La3Y2ScTe6 (C2/m), neutral Y vacancy, 36-atom cell, from the pure elements / HSE06 (remark: doubtful: it includes the strain energy of another functional's geometry) / E_form 0.77 eV
SrMnTeO6 (P312, trigonal), H_i^0, 27-atom cell, from the pure elements / LDA (remark: doubtful: it includes the strain energy of another functional's geometry) / E_form -0.30 eV
Ge2Si3 (Imma, orthorhombic), V_Ge^0 (next to 2 Ge and 2 Si), 50-atom cell, Ge-rich / BLYP (remark: doubtful: it includes the strain energy of another functional's geometry) / E_form 2.14 eV
Sc4CoPd2Zn (R-3m, rhombohedral), O_i^0, 32-atom cell, from the pure elements / r2SCAN / E_form -3.79 eV
TiW (Pmmn, orthorhombic), V_W^0 (next to 8 Ti and 6 W), 32-atom cell, Ti-rich / r2SCAN / E_form 4.86 eV
Heusler TiCu2In (Fm-3m, cubic), Ti_Cu^0, 32-atom cell, from the pure elements / PET-OMat-S (machine-learned potential) / E_form 0.65 eV
Y4SiSe3 (I4/mmm, tetragonal), V_Si^0, 32-atom cell, from the pure elements / PBEsol / E_form 2.45 eV
Zr2NbPt9 (P4/mmm), neutral C interstitial, 24-atom cell, from the pure elements / HSE06 (remark: doubtful: it includes the strain energy of another functional's geometry) / E_form 2.30 eV
Rh5GaS8 (I-4m2), neutral Rh vacancy (4-fold site), 28-atom cell, from the pure elements / SevenNet-0 (machine-learned potential) / E_form 0.78 eV
HfMnO4 (P2/c, monoclinic), V_Mn^0, 24-atom cell, from the pure elements / PBEsol (remark: not the ground state) / E_form 8.67 eV
MoPtNi2 (I4/mmm, tetragonal), V_Ni^0, 32-atom cell, from the pure elements / MACE-MPA-0 (machine-learned potential) / E_form 1.74 eV
tetragonal perovskite SrNbO3 (I4/mcm, tetragonal), V_O^0 (4-fold site), 40-atom cell, from the pure elements / TM (remark: doubtful: it includes the strain energy of another functional's geometry) / E_form 6.12 eV
Mo3Rh5 (Amm2, orthorhombic), V_Rh^0 (site 3 of 3), 32-atom cell, Rh-rich / r2SCAN+rVV10 / E_form 3.18 eV
Tl2CuNiF6 (P4/mmm), neutral F vacancy (next to 1 Cu and 1 Ni), 30-atom cell, from the pure elements / HSE06 (remark: not the ground state; doubtful: it includes the strain energy of another functional's geometry) / E_form 3.49 eV
NaSrRu2O6 (Pmc2_1, orthorhombic), Sr_Na^0, 40-atom cell, from the pure elements / HSE06 (remark: doubtful: it includes the strain energy of another functional's geometry) / E_form -3.38 eV
In3GaAl2Sb6 (P2, monoclinic), V_Sb^0 (next to 1 Al, 1 Ga and 2 In), 24-atom cell, from the pure elements / HSE06 (remark: doubtful: it includes the strain energy of another functional's geometry) / E_form 2.85 eV
Ru2Ni5Ge2Si2 (P3m1, trigonal), V_Ni^0 (next to 3 Ge, 5 Ni, 3 Ru and 3 Si), 33-atom cell, from the pure elements / HSE06 (remark: doubtful: it includes the strain energy of another functional's geometry) / E_form 1.40 eV
Pd5AuIn2 (I4/mmm), neutral Pd vacancy (next to 2 Au, 4 In and 6 Pd), 32-atom cell, from the pure elements / HSE06 (remark: doubtful: it includes the strain energy of another functional's geometry) / E_form 1.44 eV
Hf4Nb2Al3C3 (C2/c, monoclinic), C_i^0, 24-atom cell, from the pure elements / AM05 (remark: doubtful: it includes the strain energy of another functional's geometry) / E_form 1.17 eV
CaIn6Sn (P4/mmm, tetragonal), V_In^0 (site 1 of 2), 32-atom cell, from the pure elements / PBEsol (remark: doubtful) / E_form 0.74 eV
ZnSe (R3m, rhombohedral), V_Se^0 (site 2 of 4), 32-atom cell, Se-rich / PBEsol / E_form 3.58 eV
Zn4S3Te (R3m, rhombohedral), V_Zn^0 (site 1 of 4), 32-atom cell, from the pure elements / HSE06 (remark: doubtful: it includes the strain energy of another functional's geometry) / E_form 3.24 eV
Hf3Zr7Ga3Sb3 (P-62m, hexagonal), Ga_Hf^0, 32-atom cell, from the pure elements / PBEsol / E_form 1.53 eV
Cu6TaVTe8 (P-4m2, tetragonal), Vac_Te^0 (next to 3 Cu and 1 Ta), 32-atom cell, from the pure elements / HSE06 (remark: doubtful: it includes the strain energy of another functional's geometry) / E_form 3.57 eV